First-principles data

crystal & symmetry & system & theory & remark & result \\
\hline
the gas-phase protolysis SiH(N(CH3)2)3 + PH3 → CH3N(CH3)Si(N(CH3)2)(PH2)N(CH3)CH3 + H2 & - & - & transition-state theory with Eckart tunneling on ωB97M-V//ωB97X-D3(BJ) & this method missed its lab check on rates & log10 of the per-collision reaction probability at 100 °C in the high-pressure limit -39.8; log10 of the per-collision reaction probability at 200 °C in the high-pressure limit -32.5; log10 of the per-collision reaction probability at 300 °C in the high-pressure limit -27.7; log10 of the per-collision reaction probability at 400 °C in the high-pressure limit -24.2 \\
hydroxylated (101) face of α-cristobalite SiO2 with 4.9 OH nm⁻² present as single silanols & - & band of the Si-O stretch of OH bonded to Si (2 modes per cell) at the reacting site after the step Hf-O-H* + SiH(NMe2)3 → Hf-O-SiH(NMe2)2* + HNMe2 (earlier: HfCl4 binds at O-H and loses Cl as HCl, then H2O replaces the grafted group's Cl with OH, releasing HCl (three times)), cell area 1.6 nm² & rev-vdW-DF2 & such values missed their lab check in r2SCAN+rVV10; the product may have lower forms & intensity-weighted mean harmonic frequency 937 cm^-1 \\
uncovered (0001) face of cobalt & - & Co atom (in C11H10Co2O5; bonded to 5 C, and to 2 Co of the surface) of the adsorbed product of the step CCTBA → CO* + C11H10Co2O5* (CCTBA dissociates at its Co-C bond), coverage = 1.19/nm2 & PBEsol ΔSCF on r2SCAN+rVV10 geometries & not checked against measurements; the product may have lower forms; less sure for a transition metal in a compound & core-level Co 2p3/2 binding-energy shift (relative to Co bonded to 5 C and Co in gaseous CCTBA, after adding the adsorbate-free surface's work function) -2.63 eV \\
tetragonal GaAlSb2 & P-4m2 & Co at an interstitial site, ordered alloy, chemical potentials referenced to the elemental phases & r2SCAN+rVV10 with HSE06 band edges & a lower state may be missing; not checked against measurements & E_form (EF at midgap) 1.64 eV; energetically most favorable charge state, Fermi level halfway between VBM and CBM 1 e \\
a free-standing (001) film of 6 cation layers cut from monoclinic (P21/c) ZrO2 & - & 2×1 cell, bare, doped with 2 N for O and 1 O vacancy per 54 Å² cell, dopants in the outermost cation layer & one-shot HSE06 on r2SCAN+rVV10 orbitals and geometries & the same calculation in r2SCAN+rVV10 missed its lab check; the doped film is only metastable with the dopants in the middle & segregation energy relative to dopants at the film center (negative when segregation is favored) -0.484 eV per N \\
the aqueous equilibrium [Mg(C3H3O4)(H2O)4]⁺ ⇌ [Mg(C3H2O4)(H2O)4] + H⁺ & - & ligand, in any protonation state: malonate & PBE0-D3(BJ)/SMD//B3LYP-D4 with 12 explicit outer waters & the same calculation in ωB97M-V/SMD missed its lab check; the method's mean absolute error on like measurements is 2.2 log units & acid ionization constant (pK_a) at 25 °C 4.6 \\
the aqueous cleavage of the Si-N bond of Si(OSiH3)2(NH2)-NHSiH3 (a cluster model of silicon oxynitride) by H2PO4⁻ & - & 3 further explicit waters, etchant at 1 mol/L, associative path & PBE0-D3(BJ)/SMD//B3LYP-D4 & this method missed its lab check; probably overstates the barrier, as another protonated group would leave first; ωB97M-V's Si-N barriers are far below those from measured etch rates & Δ‡G at 25 °C (greatest increase from the reactants or any preceding local minimum) 43.8 kJ mol⁻¹; per-bond log10 TST rate (rate in s⁻¹) for 1 M etchant at T = 25 °C 5.1 \\
reaction Ir(C2H4)2(Cp)* + O* → Ir(cyclo[CCHCHCHCH])(C2H4)2* + OH* on Ir(111) precovered with 7.4 O per nm² & - & surface cell area 1.61 nm² & rev-vdW-DF2 & - & breaking C-H bond distance at the TS 1.34 angstrom; transition-state H–O distance for the bond being formed 1.44 angstrom; magnitude of the imaginary vibrational wavenumber at the saddle point, slab kept rigid 955 cm^-1; net QTAIM charge on the adsorbate in the transition state -0.23 e; zero-point vibrational energy correction to the forward reaction barrier -0.14 eV \\